First-principles data

| Formula | Symmetry | Case | Theory | Remark | Result |
|---|---|---|---|---|---|
| amorphous ternary oxide containing indium and gallium in a mole ratio of 1 to 2 | - | In atom (with a share of the trapped electrons; neighbours O at 2.08, 2.30, 2.33, 2.39 and 2.41 Å; nearest metal In at 2.92 Å; 2.48 Å from the defect) at interstitial H (charge -1; as a hydroxyl; nearest metals In at 2.5 Å, In at 2.5 Å, In at 2.5 Å, Ga at 2.9 Å and Ga at 3.1 Å) | HSE06 ΔSCF on r²SCAN geometries | not checked against measurements; a learned potential made the glass; metals trap two of the electrons, and in HSE06 such forms are almost never as stable as charge +1; includes a lasting rearrangement of the glass; without the cell's charged background, about 0.2 eV higher per unit of positive charge | In 3d binding energy relative to the average for indium in the defect-free film -0.64 eV |
| amorphous InGaZnO4 (cooled at 3 K/ps) | - | In atom (with a share of the trapped electrons; neighbours O at 2.07, 2.14, 2.20, 2.28 and 2.43 Å; nearest metal In at 2.85 Å; 1.89 Å from the defect) at an O vacancy with one H 2.9 Å away (charge -1; as H on metal; the missing O was bonded to 3 In; the metals nearest to the vacant site are In at 1.9 Å, In at 1.9 Å, In at 2.0 Å, Zn at 2.9 Å and Ga at 3.5 Å) | HSE06 ΔSCF on r²SCAN geometries | not checked against measurements; a learned potential made the glass; metals trap two of the electrons, and in HSE06 such forms are almost never as stable as charge +1; includes a lasting rearrangement of the glass; without the cell's charged background, about 0.2 eV higher per unit of positive charge | In 3d binding energy relative to the average for indium in the defect-free film -0.55 eV |
| non-crystalline In–Ga–Zn oxide with [In]:[Ga]:[Zn] = 2:3:1 | - | In atom (with a share of the trapped electrons; neighbours O at 2.09, 2.13, 2.15 and 2.62 Å; nearest metal In at 2.88 Å; 3.48 Å from the defect) at interstitial H (charge -1; as a hydroxyl; nearest metals Ga at 2.5 Å, In at 2.6 Å, In at 2.7 Å, In at 3.0 Å and In at 3.2 Å) | LAK ΔSCF on r²SCAN geometries | not checked against measurements; a learned potential made the glass; it may ionize in a larger cell; metals trap two of the electrons, and in HSE06 such forms are almost never as stable as charge +1; without the cell's charged background, about 0.2 eV higher per unit of positive charge | In 3d binding energy relative to the average for indium in the defect-free film -0.63 eV |
| amorphous HfO2 on amorphous In2O3 | - | In atom (bonded to 5 O at 2.03 to 2.24 Å; 2.9 Å from the defect's centre; 2.5 Å into the amorphous In2O3 from the interface) at an O vacancy with added NH (charge +5; spin moment 1 μB; 1.3 Å into the amorphous In2O3 from the interface) in a stack | HSE06 ΔSCF | atoms' shifts narrowly missed their lab check; one small model of the interface; the mean of any spin-split line; includes a wider rearrangement of the stack; atoms move off their sites; the passivant doesn't stay bonded at the defect | In 3d core-electron binding energy shift (ΔCEBE), zeroed at the interior average of the amorphous In2O3 film without the defect 0.92 eV |
| non-crystalline HfO2 layer over a non-crystalline In3GaZn2O8 underlayer | - | In atom (bonded to 5 O at 2.05 to 2.25 Å; 2.4 Å from the defect's centre; 4.4 Å into the amorphous In3GaZn2O8 from the interface) at interstitial H (charge +1; 6.2 Å into the amorphous In3GaZn2O8 from the interface) in a stack | r²SCAN ΔSCF on HSE06 geometries | atoms' shifts narrowly missed their lab check; one small model of the interface | In 3d core-electron binding energy shift (ΔCEBE), zeroed at the interior average of the amorphous In3GaZn2O8 film without the defect 0.44 eV |
| amorphous Al2O3 on amorphous InGaZnO4 | - | In atom (bonded to 4 O at 2.12 to 2.16 Å and 1 S at 2.55 Å; bonded to the added S; 0.7 Å into the amorphous Al2O3 from the interface) at an O vacancy with added S (charge 0; 1.6 Å into the amorphous InGaZnO4 from the interface) in a stack | r²SCAN ΔSCF on HSE06 geometries | atoms' shifts narrowly missed their lab check; one small model of the interface | In 3d core-level shift relative to the same atom in the defect-free structure 0.00 eV |
| zinc-blende InP | F-43m | N on P's site next to O on P's site, charge +1, atom: In with 1 N at 2.19 Å and 2 P at 2.54 Å, 2.2 Å from the defect | r²SCAN ΔSCF | such values missed their lab check, which had only other elements; one k-point can split like atoms by about 0.3 eV | In 3d core-level shift relative to the perfect crystal 0.93 eV; In 3d initial-state CLS vs. defect-free bulk 0.84 eV; final-state contribution to the In 3d core-level shift relative to the perfect crystal 0.09 eV |
| non-crystalline In–Ga–Zn oxide with [In]:[Ga]:[Zn] = 2:1:1 | - | In atom (neighbours O at 2.07, 2.14, 2.16 and 2.20 Å; H at 1.80 Å; nearest metal Ga at 3.03 Å; 1.8 Å from the defect) at an O vacancy holding two H (charge 0; as two H on metals; the missing O was bonded to 3 In; nearest metals In at 1.9 Å, In at 2.1 Å, In at 2.3 Å, In at 3.1 Å and Ga at 3.4 Å) | HSE06 ΔSCF on r²SCAN geometries | not checked against measurements; a learned potential made the glass | In 3d binding energy relative to the average for indium in the defect-free film 0.23 eV |
| amorphous ternary oxide containing indium and zinc in a mole ratio of 5 to 1 | - | In atom (with a share of the trapped electrons; neighbours O at 2.09, 2.12, 2.18 and 2.25 Å; nearest metal In at 2.94 Å; 1.93 Å from the defect) at an O vacancy with one H 2.8 Å away (charge -1; as H on metal; the missing O was bonded to 3 In; the metals nearest to the vacant site are In at 1.5 Å, In at 1.9 Å, In at 2.3 Å, In at 2.8 Å and In at 3.4 Å) | HSE06 ΔSCF on r²SCAN geometries | not checked against measurements; a learned potential made the glass; metals trap two of the electrons, and in HSE06 such forms are almost never as stable as charge +1; without the cell's charged background, about 0.2 eV higher per unit of positive charge | In 3d binding energy relative to the average for indium in the defect-free film -0.24 eV |
| amorphous In-Ga oxide (In:Ga = 1:5) | - | In atom (with a share of the trapped electrons; neighbours O at 2.16, 2.16, 2.22 and 2.35 Å; nearest metal Ga at 2.66 Å; 5.17 Å from the defect) at interstitial H (charge -1; as a hydroxyl; nearest metals Ga at 2.5 Å, In at 2.7 Å, Ga at 2.7 Å, Ga at 2.9 Å and Ga at 2.9 Å) | LAK ΔSCF on r²SCAN geometries | not checked against measurements; a learned potential made the glass; metals trap two of the electrons, and in HSE06 such forms are almost never as stable as charge +1; without the cell's charged background, about 0.2 eV higher per unit of positive charge | In 3d binding energy relative to the average for indium in the defect-free film -0.34 eV |
| a-SiO2 on a-InGaZnO4 (model 2) | - | In atom (bonded to 5 O at 2.06 to 2.27 Å and 1 F at 2.37 Å; bonded to the added F; 2.6 Å into the amorphous InGaZnO4 from the interface) at an O vacancy with added F (charge +1; 1.9 Å into the amorphous InGaZnO4 from the interface) in a stack | PBEsol ΔSCF on HSE06 geometries | atoms' shifts narrowly missed their lab check; one small model of the interface | In 3d core-electron binding energy shift (ΔCEBE), zeroed at the interior average of the amorphous InGaZnO4 film without the defect 0.29 eV; In 3d core-level shift in the initial-state approximation, relative to the average for atoms inside the amorphous InGaZnO4 in the absence of the defect 0.19 eV; core-hole relaxation contribution to the In 3d chemical shift vs. the defect-free a-InGaZnO4 interior average 0.10 eV |
| amorphous ternary oxide containing indium and zinc in a mole ratio of 2 to 1 | - | In atom (with a share of the trapped electrons; neighbours O at 2.09, 2.16, 2.25 and 2.28 Å; nearest metal In at 2.84 Å; 1.96 Å from the defect) at an O vacancy (charge 0; the missing O was bonded to 4 In; nearest metals In at 1.4 Å, In at 2.0 Å, In at 2.4 Å, In at 2.8 Å and Zn at 3.7 Å) | LAK ΔSCF on r²SCAN geometries | not checked against measurements; a learned potential made the glass | In 3d binding energy relative to the average for indium in the defect-free film -0.11 eV |
| amorphous Al2O3 on bixbyite In2O3(001) | - | In atom (bonded to 5 O at 2.10 to 2.39 Å; 2.5 Å from the defect's centre; 1.1 Å into the bixbyite In2O3 from the interface) at an O vacancy (charge +2; 0.1 Å into the amorphous Al2O3 from the interface) in a stack | HSE06 ΔSCF | atoms' shifts narrowly missed their lab check; one small model of the interface; includes a wider rearrangement of the stack | In 3d core-level shift relative to the same atom in the defect-free structure 1.34 eV |
| Al2O3 on In0.5Ga0.5As(001) with cation termination | - | In atom (bonded to 1 O at 2.37 Å, 2 As at 2.77 to 2.79 Å and 1 Al at 2.79 Å; 1.4 Å from the defect's centre; 0.1 Å into the amorphous Al2O3 from the interface) at an O vacancy (charge 0; 0.8 Å into the amorphous Al2O3 from the interface) in a stack | PBEsol ΔSCF on HSE06 geometries | atoms' shifts narrowly missed their lab check; one small model of the interface; the alloy is an ordered stand-in; atoms move off their sites; includes this model's interface dipole | In 3d core-level shift relative to the mean binding energy inside defect-free In0.5Ga0.5As 0.01 eV; In 3d binding energy shift due to initial-state effects, relative to the line averaged over the In0.5Ga0.5As interior before the defect is introduced -0.31 eV; screening contribution to the In 3d core-level shift, referenced to the average inside the In0.5Ga0.5As without the defect 0.32 eV |
| α-SnO | P4/nmm | F on O's site next to In on Sn's site, charge 0, atom: In with 3 O at 2.30 to 2.44 Å and 1 F at 2.51 Å, part of the defect | r²SCAN ΔSCF | such values missed their lab check, which had only other elements | In 3d core-level shift with respect to In_Sn in the -1 charge state 0.36 eV; initial-state component of the In 3d XPS chemical shift, referenced to indium substituting for tin in the -1 charge state 0.33 eV; final-state component of the In 3d CLS (vs. In_Sn with q = -1) 0.03 eV |
| amorphous In-Ga-Zn oxide (In:Ga:Zn = 2:1:3) | - | In atom (with a share of the trapped electrons; neighbours O at 2.12, 2.37, 2.39, 2.40 and 2.50 Å; nearest metal Zn at 2.70 Å; 2.66 Å from the defect) at interstitial H (charge -1; as a hydroxyl; nearest metals Zn at 2.5 Å, Zn at 2.5 Å, In at 2.7 Å, Ga at 2.7 Å and Zn at 3.2 Å) | LAK ΔSCF on r²SCAN geometries | not checked against measurements; a learned potential made the glass; it may ionize in a larger cell; metals trap two of the electrons, and in HSE06 such forms are almost never as stable as charge +1; without the cell's charged background, about 0.2 eV higher per unit of positive charge | In 3d binding energy relative to the average for indium in the defect-free film -0.65 eV |
| amorphous ternary oxide containing indium and zinc in a mole ratio of 1 to 1 | - | nearest metal to an H on metal at interstitial H (charge -1) | HSE06 ΔSCF on r²SCAN geometries | not checked against measurements; a learned potential made the glass; without the cell's charged background, about 0.2 eV higher per unit of positive charge; some sites aren't minima in HSE06; some sites include a lasting rearrangement of the glass; most sites probably have a lower form | mean In 3d core-level binding-energy shift over 11 In sites (relative to the In mean in the defect-free film) -0.17 eV; In 3d XPS binding-energy shift from the element's average in the defect-free film (lowest of 11 sites occupied by In) -0.49 eV; highest In 3d core-level shift among 11 In sites, relative to the mean In 3d binding energy of the defect-free film 0.44 eV; mean In 3d binding-energy shift of the 5 sites coordinated by 4 O and 1 H, referenced to the mean for In in the defect-free film -0.19 eV; mean In 3d binding-energy shift of the 5 sites coordinated by 5 O and 1 H, referenced to the mean for In in the defect-free film -0.26 eV |
| amorphous ternary oxide containing indium and zinc in a mole ratio of 1 to 3 | - | In atom (with a share of the trapped electrons; neighbours O at 2.20, 2.28, 2.29 and 2.31 Å; nearest metal Zn at 2.73 Å; 1.7 Å from the defect) at an O vacancy with one H 3.4 Å away (charge -1; as H on metal; the missing O was bonded to 3 In and 1 Zn; the metals nearest to the vacant site are In at 1.7 Å, Zn at 2.0 Å, Zn at 2.2 Å, Zn at 2.7 Å and Zn at 3.0 Å) | HSE06 ΔSCF on r²SCAN geometries | not checked against measurements; a learned potential made the glass; it may ionize in a larger cell; metals trap two of the electrons, and in HSE06 such forms are almost never as stable as charge +1; without the cell's charged background, about 0.2 eV higher per unit of positive charge | In 3d binding energy relative to the average for indium in the defect-free film -0.38 eV |
| amorphous HfO2 on amorphous InGa3Zn2O8 | - | In atom (bonded to 6 O at 2.09 to 2.38 Å; 2.3 Å from the defect's centre; 2.8 Å into the amorphous InGa3Zn2O8 from the interface) at interstitial H (charge +1; 0.9 Å into the amorphous InGa3Zn2O8 from the interface) in a stack | r²SCAN ΔSCF on HSE06 geometries | atoms' shifts narrowly missed their lab check; one small model of the interface | In 3d core-level shift relative to the same atom in the defect-free structure 0.45 eV |
| non-crystalline In–Ga–Zn oxide with [In]:[Ga]:[Zn] = 4:1:1 | - | In atom (with a share of the trapped electrons; neighbours O at 2.10, 2.14 and 2.15 Å; nearest metal Zn at 2.63 Å; 2.47 Å from the defect) at interstitial H (charge -1; as a hydroxyl; nearest metals Zn at 2.4 Å, In at 2.5 Å, Zn at 2.7 Å, In at 2.8 Å and In at 3.0 Å) | LAK ΔSCF on r²SCAN geometries | not checked against measurements; a learned potential made the glass; it may ionize in a larger cell; metals trap two of the electrons, and in HSE06 such forms are almost never as stable as charge +1; without the cell's charged background, about 0.2 eV higher per unit of positive charge | In 3d binding energy relative to the average for indium in the defect-free film -0.69 eV |
| non-crystalline In–Ga–Zn oxide with [In]:[Ga]:[Zn] = 1:2:1 | - | In atom (with a share of the trapped electrons; neighbours O at 2.15, 2.17, 2.25 and 2.30 Å; nearest metal Ga at 2.76 Å; 2.13 Å from the defect) at an O vacancy with one H 3.9 Å away (charge -1; as H on metal; the missing O was bonded to 2 Ga and 1 Zn; the metals nearest to the vacant site are Ga at 1.3 Å, Ga at 2.1 Å, In at 2.1 Å, Ga at 3.3 Å and Ga at 3.4 Å) | r²SCAN ΔSCF | not checked against measurements; a learned potential made the glass; metals trap two of the electrons, and in HSE06 such forms are almost never as stable as charge +1; without the cell's charged background, about 0.2 eV higher per unit of positive charge | In 3d binding energy relative to the average for indium in the defect-free film -0.35 eV |
| non-crystalline In–Ga–Zn oxide with [In]:[Ga]:[Zn] = 3:1:2 | - | In atom (with a share of the trapped electrons; neighbours O at 2.12, 2.23, 2.33, 2.47 and 2.53 Å; nearest metal In at 3.02 Å; 4.18 Å from the defect) at interstitial H (charge -1; as a hydroxyl; nearest metals Zn at 2.4 Å, Zn at 2.5 Å, Ga at 2.9 Å, Ga at 3.2 Å and In at 3.3 Å) | r²SCAN ΔSCF | not checked against measurements; a learned potential made the glass; it may ionize in a larger cell; metals trap two of the electrons, and in HSE06 such forms are almost never as stable as charge +1; includes a lasting rearrangement of the glass; without the cell's charged background, about 0.2 eV higher per unit of positive charge | In 3d binding energy relative to the average for indium in the defect-free film -0.75 eV |
| non-crystalline In–Ga–Zn oxide with [In]:[Ga]:[Zn] = 10:1:1 | - | In atom (with a share of the trapped electrons; neighbours O at 2.14, 2.14, 2.17 and 2.20 Å; nearest metal Ga at 2.76 Å; 1.41 Å from the defect) at an O vacancy (charge 0; the missing O was bonded to 2 In, 1 Ga and 1 Zn; nearest metals In at 1.4 Å, Ga at 1.7 Å, In at 2.5 Å, Zn at 2.6 Å and In at 3.5 Å) | r²SCAN ΔSCF | not checked against measurements; a learned potential made the glass | In 3d binding energy relative to the average for indium in the defect-free film -0.63 eV |
| non-crystalline In–Ga–Zn oxide with [In]:[Ga]:[Zn] = 3:1:1 | - | In atom (neighbours O at 2.06, 2.07, 2.29, 2.40 and 2.49 Å; H at 1.83 Å; nearest metal Ga at 2.99 Å; 1.83 Å from the defect) at interstitial H (charge -1; as H on metal; nearest metals In at 1.8 Å, In at 2.3 Å, In at 2.7 Å, In at 3.0 Å and Ga at 3.2 Å) | HSE06 ΔSCF on r²SCAN geometries | not checked against measurements; a learned potential made the glass; usually not the lowest form at this charge; without the cell's charged background, about 0.2 eV higher per unit of positive charge | In 3d binding energy relative to the average for indium in the defect-free film -0.20 eV |
| amorphous ternary oxide containing indium and zinc in a mole ratio of 1 to 2 | - | In atom (neighbours O at 2.09, 2.17, 2.17, 2.17 and 2.39 Å; H at 1.92 Å; nearest metal Zn at 2.86 Å; 1.92 Å from the defect) at interstitial H (charge -1; as H on metal; nearest metals In at 1.9 Å, In at 2.0 Å, Zn at 2.8 Å, In at 2.9 Å and Zn at 3.1 Å) | LAK ΔSCF on r²SCAN geometries | not checked against measurements; a learned potential made the glass; usually not the lowest form at this charge; without the cell's charged background, about 0.2 eV higher per unit of positive charge | In 3d binding energy relative to the average for indium in the defect-free film -0.28 eV |
| amorphous ternary oxide containing indium and gallium in a mole ratio of 2 to 1 | - | In atom (with a share of the trapped electrons; neighbours O at 2.09, 2.13, 2.24 and 2.31 Å; nearest metal Ga at 2.95 Å; 2.21 Å from the defect) at an O vacancy holding one H (charge -1; as H on metal; the missing O was bonded to 4 In; nearest metals In at 2.1 Å, In at 2.2 Å, In at 2.3 Å, In at 2.4 Å and Ga at 2.7 Å) | LAK ΔSCF on r²SCAN geometries | not checked against measurements; a learned potential made the glass; it may ionize in a larger cell; metals trap two of the electrons, and in HSE06 such forms are almost never as stable as charge +1; without the cell's charged background, about 0.2 eV higher per unit of positive charge | In 3d binding energy relative to the average for indium in the defect-free film -0.76 eV |
| non-crystalline In–Ga–Zn oxide with [In]:[Ga]:[Zn] = 1:3:6 | - | In atom (neighbours O at 2.11, 2.16, 2.17, 2.17 and 2.30 Å; H at 1.82 Å; nearest metal Zn at 3.16 Å; 1.82 Å from the defect) at interstitial H (charge -1; as H on metal; nearest metals In at 1.8 Å, Zn at 1.9 Å, Zn at 2.5 Å, Zn at 3.0 Å and Zn at 3.0 Å) | HSE06 ΔSCF on r²SCAN geometries | not checked against measurements; a learned potential made the glass; usually not the lowest form at this charge; without the cell's charged background, about 0.2 eV higher per unit of positive charge | In 3d binding energy relative to the average for indium in the defect-free film -0.74 eV |
| amorphous ternary oxide containing indium and gallium in a mole ratio of 3 to 1 | - | In atom (neighbours O at 2.06, 2.10, 2.18 and 2.29 Å; H at 1.74 Å; nearest metal In at 3.20 Å; 1.74 Å from the defect) at an O vacancy holding one H (charge -1; as H on metal; the missing O was bonded to 4 In; nearest metals In at 1.7 Å, In at 2.3 Å, In at 2.4 Å, In at 2.7 Å and In at 3.2 Å) | HSE06 ΔSCF on r²SCAN geometries | not checked against measurements; a learned potential made the glass; it may ionize in a larger cell; metals trap two of the electrons, and in HSE06 such forms are almost never as stable as charge +1; without the cell's charged background, about 0.2 eV higher per unit of positive charge | In 3d binding energy relative to the average for indium in the defect-free film -0.59 eV |
| amorphous In-Ga-Zn oxide (In:Ga:Zn = 1:4:1) | - | In atom (with a share of the trapped electrons; neighbours O at 2.05, 2.14, 2.34 and 2.41 Å; nearest metal Ga at 2.78 Å; 1.84 Å from the defect) at an O vacancy (charge 0; the missing O was bonded to 3 In and 1 Ga; nearest metals Ga at 1.6 Å, In at 1.8 Å, In at 2.6 Å, In at 2.7 Å and Ga at 3.2 Å) | LAK ΔSCF on r²SCAN geometries | not checked against measurements; a learned potential made the glass | In 3d binding energy relative to the average for indium in the defect-free film 0.14 eV |
| Ge-I | - | indium–antimony complex (In_Ge–Sb_Ge), at the measured lattice, charge 0, atom: In with 3 Ge at 2.54 Å and 1 Sb at 2.74 Å, part of the defect | PBEsol ΔSCF on r²SCAN geometries | such values missed their lab check, which had only other elements; one k-point can split like atoms by about 0.3 eV | In 3d core-level shift with respect to In_Ge in the -1 charge state 0.40 eV |
| non-crystalline HfO2 layer over a non-crystalline InGaZnO4 underlayer | - | In atom (bonded to 4 O at 2.16 to 2.34 Å and 1 Ga at 2.77 Å; 1.9 Å from the defect's centre; 6.3 Å into the amorphous InGaZnO4 from the other interface) at an O vacancy (charge 0; 6.3 Å into the amorphous InGaZnO4 from the interface) in a stack | PBEsol ΔSCF on HSE06 geometries | atoms' shifts narrowly missed their lab check; one small model of the interface; includes a wider rearrangement of the stack | In 3d core-electron binding energy shift (ΔCEBE), zeroed at the interior average of the amorphous InGaZnO4 film without the defect 0.04 eV; In 3d core-level shift in the initial-state approximation, relative to the average for atoms inside the amorphous InGaZnO4 in the absence of the defect 0.37 eV; core-hole relaxation contribution to the In 3d chemical shift vs. the defect-free a-InGaZnO4 interior average -0.33 eV |
| non-crystalline In–Ga–Zn oxide with [In]:[Ga]:[Zn] = 5:1:6 | - | In atom (with a share of the trapped electrons; neighbours O at 2.15, 2.18, 2.20, 2.27 and 2.31 Å; nearest metal Zn at 2.62 Å; 2.53 Å from the defect) at interstitial H (charge -1; as a hydroxyl; nearest metals Ga at 2.4 Å, In at 2.5 Å, Ga at 2.5 Å, Zn at 2.6 Å and Zn at 2.6 Å) | r²SCAN ΔSCF | not checked against measurements; a learned potential made the glass; it may ionize in a larger cell; metals trap two of the electrons, and in HSE06 such forms are almost never as stable as charge +1; includes a lasting rearrangement of the glass; without the cell's charged background, about 0.2 eV higher per unit of positive charge | In 3d binding energy relative to the average for indium in the defect-free film -0.60 eV |